compound, symmetry, case, method, remark, result
Ga₅As₃Se₃, Pmm2, -, PBEsol, -, bulk modulus B_0 47 GPa
Sr2BeAs2, Cmc21, -, r²SCAN, -, E_form -1.1 eV/atom
Ca₂Ni₃, P3̄m1, -, PBEsol, without LO-TO splitting, highest Γ-point phonon frequency 296 cm-1
LaRuCo₂, C2/m, -, HSE06, -, DOS within ~0.4 eV of E_F 0.456 states/eV per atom; spin polarization near E_F -14.72 %; largest local magnetic moment (spin contribution) 1.992 μ_B
TaAgPtZn, I4̄m2, on the lattice of TaRhPtZn, r²SCAN, -, mean nearest-neighbour distance 2.732 Å; Ag-site bond length averaged over the 12 nearest neighbours 2.760 Å
sodium ozonide, P2₁, +1% uniaxial strain along [001], PET-OMat-S (machine-learned potential), without LO-TO splitting, highest Γ-point phonon frequency 1052 cm-1
SrAg₂SiS₃Se, P1, -, rev-vdW-DF2, -, electron effective mass m* 0.24 mₑ
TaSi2C3, P63mc, -, r2SCAN+SOC, -, average volume per atom 12 Å3/atom
Rh₂Pd₃, I4/mmm, -, PBEsol, -, bulk modulus B_0 237 GPa
selenium dioxide, P4₂/mbc, -, DD-r2SCANH, -, calculated energy gap 6.2 eV
Mn3WV8, P-4m2, -, PBEsol, -, net spin moment 0.4 Bohr magnetons per atom
ordered In₀.₂₅Al₀.₇₅As, Pmm2, -, r²SCAN, without LO-TO splitting, highest Γ-point phonon frequency 378 cm-1